DFT results

wurtzite GaN (space group #186), La dopant on a Ga site (LaGa) by HSE06 → distance from the La atom to its nearest neighbour, N (charge +1) 2.24 Å, displacement of the La atom from the lattice site (charge +1) 0.23 Å, distance from the La atom to its nearest neighbour, N (charge 0) 2.25 Å, displacement of the La atom from the lattice site (charge 0) 0.03 Å
ordered Ga0.125Al0.875N (space group #8), La dopant on an Al site (LaAl), alloy with ordered site occupancy, 2a crystallographic site with 4 adjacent nitrogen atoms, 1.90 Å away on average by HSE06 → distance from the La atom to its nearest neighbour, N (charge +1) 2.25 Å, displacement of the La atom from the lattice site (charge +1) 0.16 Å, distance from the La atom to its nearest neighbour, N (charge 0) 2.26 Å, displacement of the La atom from the lattice site (charge 0) 0.01 Å
alpha-Si3N4 (space group P31c), La on Si's site, on the 6c site with 4 N neighbours at a mean 1.74 Å by DD-RSH-CAM (remark: this charge state isn't settled) → distance from the La atom to its nearest neighbour, N (charge +3) 2.33 Å, displacement of the La atom from the lattice site (charge +3) 2.26 Å, distance from the La atom to its nearest neighbour, N (charge +2) 2.32 Å, displacement of the La atom from the lattice site (charge +2) 2.23 Å, distance from the La atom to its nearest neighbour, N (charge 0) 2.34 Å, displacement of the La atom from the lattice site (charge 0) 2.18 Å
wurtzite InN, La dopant on an In site (LaIn) by DD-RSH-CAM → distance from the La atom to its nearest neighbour, N (charge 0) 2.33 Å, displacement of the La atom from the lattice site (charge 0) 0.03 Å